Computed values

trigonal Nb$_2$W$_3$Mo$_4$ (P$\bar{3}$m1, No. 164)
functional: DFT (r2SCAN)
remark: metallic, and in good metals electrons carry most of the heat
B/G ratio: 2.21
P-wave velocity V$_P$: 5.78 km s⁻¹
transverse wave speed c$_T$: 3.07 km s⁻¹
mean sound speed: 3.43 km s⁻¹
θ$_{Debye}$: 404 K
minimum lattice thermal conductivity: 1.0 W/mK

orthorhombic Dy$_3$Tl$_5$ (Cmcm, No. 63)
functional: DFT (r2SCAN)
real part of the relative permittivity at 633 nm: -6.2
imaginary part of the dielectric function at 633 nm: 22

Sr4CaAu5 (P4/mmm)
functional: DFT (r2SCAN)
interband part of Im ε(ω) at a photon energy of 0.5 eV: 11
interband part of Im ε(ω) at a photon energy of 0.75 eV: 5.5
interband part of Im ε(ω) at a photon energy of 1 eV: 4.5
interband part of Im ε(ω) at a photon energy of 1.25 eV: 4.5
interband part of Im ε(ω) at a photon energy of 1.5 eV: 4.4
interband part of Im ε(ω) at a photon energy of 2 eV: 4.1

trigonal Ba$_3$Hf$_2$TiO$_9$ (P$\bar{3}$m1, No. 164)
functional: r2SCAN + SOC
r2SCAN band gap with spin-orbit coupling: 3.08 eV

orthorhombic AuSnIrSe$_3$ (Cmcm, No. 63)
functional: DFT (r2SCAN)
V/N: 23 A^3/atom

monoclinic CaInTaO$_5$ (C2/c, No. 15)
functional: r2SCAN + SOC
valence-band spin-splitting energy: 0.00 meV
valence-band spin-splitting constant: 0.00 eV Å
spin splitting of the conduction band: 0.00 meV
spin-splitting parameter α of the conduction band: 0.00 eV Å

LiY2MoO6 (P21/c)
functional: r2SCAN+U shifted to the HSE06 gap
long-wavelength refractive index: 2.21
ε$_∞$: 4.88
n(589 nm): 2.36
Δn(λ → ∞): 0.119
birefringence at 589 nm: 0.309
photon energy at which the direct absorption coefficient reaches 1 μm⁻¹: 1.86 eV

trirutile nickel antimonate
functional: r2SCAN+U
average QTAIM atomic volume of Ni: 8.7 Å³
average QTAIM atomic volume of Sb: 8.9 Å³
average QTAIM atomic volume of O: 12.3 Å³

Mn3AlC (Pm-3m)
functional: DFT (r2SCAN)
rigidity modulus: 78.0 GPa
Young modulus: 192 GPa
Poisson ratio (ν): 0.23
ρ: 5.46 g/cm³
bulk modulus B: 118 GPa
A^U: 0.39

orthorhombic CsMg$_3$ZnP$_3$ (Pmm2, No. 25)
functional: DFT (r2SCAN)
average electron effective mass: 0.38 m_e

monoclinic Sc$_3$Zn$_2$Al$_2$ (C2/m, No. 12)
functional: DFT (r2SCAN)
450 nm reflectance: 54 %
550 nm reflectance: 52 %
633 nm reflectance: 55 %
650 nm reflectance: 55 %

tetragonal Fr$_2$VCl$_6$ (I4/mmm, No. 139)
functional: r2SCAN+U+rVV10
average QTAIM atomic volume of Fr: 38.9 Å³
average QTAIM atomic volume of V: 8.3 Å³
average QTAIM atomic volume of Cl: 30.4 Å³